Compound & Symmetry & Theory & Magnetization M [Bohr magnetons per atom] \\
\hline
CrMnCsF6 & F-43m & DFT (PBE) & 0.9 \\
CdMgBaAs2 & I-4m2 & r²SCAN+rVV10 & 0.0 \\
CoVAs2 & P-3m1 & DFT (r2SCAN) & 0.0 \\
MnPd2Cl6 & P-31m & r²SCAN+U+rVV10 & 0.0 \\
LiZnAl3P4 & P-43m & r²SCANh & 0.0 \\
MoZnO4 & P-43m & r²SCAN+D4 & 0.0 \\
Ti2TaRu4Si & P4/mmm & DFT (r2SCAN) & 0.0 \\
V2CuNaCl6 & R3 & r²SCAN+U & 0.0 \\